First-principles data

When rhombohedral Ti-Co-Ir compound Ti₂Co₃Ir₃ (space group #166) (periodic 1/1 multilayer) is calculated with HSE06 (remark: doubtful: a missing or small moment may come from starting with too little spin, or none), the E_form is -0.3 eV/atom.